First-principles data

| Compound | Space group | System | Method | Remark | Vacuum work function [eV] | experiment |
|---|---|---|---|---|---|---|
| rutile VO2 | P42/mnm | (100) surface, 9.1 Å film | GGA-PBE | doubtful | 5.51 | VO2 (P21/c): work function = 4.81 eV |
| B20 CoSi | P2_13, no. 198 | (001) face, 13.3 Å slab | LDA | - | 4.76 | CoSi (P213): work function = 4.87 eV (polycrystal) |
| YAs | - | thin film exposing the (001) face, approx. thickness 12 Å, Sc instead of the outermost Y | HSE06 | - | 4.50 | - |
| fluorite-type PtSn2 | - | (111) face, 7.4 Å slab | WC | - | 4.17 | - |
| Ru3Ga4 | C2/m, no. 12 | (001) face, 9.6 Å slab | GGA-PBE | - | 4.25 | - |
| GeSb2Se2Te2 | R3m, no. 160 | atomically thin sheet, N = 2 layers | r²SCAN | doubtful | 3.84 | - |
| PdTe2 | - | thin film exposing the (10-10) face, ca. 11 Å thick | GGA-PBE | - | 4.83 | - |
| BiTaSe4 | Cm | sheet, 2 layers | PBE+D3(BJ) | - | 5.46 | - |
| nickeline (NiAs) | P63/mmc | (11-20) surface, 7.3 Å film | revPBE | - | 4.69 | - |
| FeNiB2 | Pmn2_1, no. 31 | (100) face, 6.1 Å slab | RPBE | doubtful | 4.79 | - |
| HfTa2NbO8 | Imm2 | (010) surface, 7.0 Å film | GGA-PBE | - | 4.33 | - |
| TiWCN | P3m1 | (11-20) surface, 4.3 Å film | LDA | - | 4.32 | - |
| B20 MnSi | - | (001) face, 6.8 Å slab | GGA-PBE | - | 4.27 | - |
| C11b Ti2Pd | - | (100) face, 6.2 Å slab | AM05 | - | 3.11 | - |
| ZrTiN | Pmn2_1, no. 31 | (100) face, 7.8 Å slab | GGA-PBE | - | 3.03 | - |
| tetragonal WSi2 | I4/mmm, no. 139 | (001) face, 15.6 Å slab | GGA-PBEsol | - | 4.55 | WSi2 (I4/mmm): work function = 4.62 eV |